FeCo2In4 (space group I4/mmm) by LDA (VWN) (remark: doubtful) → calculated bandgap energy 0.00 eV
Zn5Se2Te3 (space group R3m) by r2SCAN → calculated bandgap energy 1.07 eV
In3P2As (space group Imm2) by optB88-vdW → calculated bandgap energy 0.00 eV
Pt2RhTa (space group P4/mmm) by r2SCAN+rVV10+SOC → calculated bandgap energy 0.00 eV
ordered Zr0.5Ti0.5Zn2 (space group F-43m) by HSE12s → calculated bandgap energy 0.00 eV
Ga3P2As (space group P3m1), -3% biaxial strain in the (0001) plane by LDA → calculated bandgap energy 1.00 eV
Ag2PdBa (space group R-3m) by r2SCAN → calculated bandgap energy 0.00 eV
Sn2Ni5MnN2 (space group I4/mmm) by WC → calculated bandgap energy 0.00 eV